| Crystal | System | Theory | Remark | Log10 of the equilibrium fractional coverage by the intact molecule, ignoring reactions (400 °C) |
|---|---|---|---|---|
| amorphous SiO2 with 4.1 OH per nm² | MoO2Cl2 adsorbed on a full inhibitor layer of bis(dimethylamino)dimethylsilane (bound by SiMe2(NMe2)2 + H* → SiC4H12N* + C2H7N; 2.1 per nm²), less one molecule per cell,, 1.45 nm² cell, gas at 10 Pa | transition-state theory on HSE06-D3(BJ)//r2SCAN+rVV10 | not checked against measurements; a better pose may have been missed; one patch of a glass that a learned potential made; the reference layer relaxed to a lower form; the slab has a lower form; with estimated vibrations | -8.5 |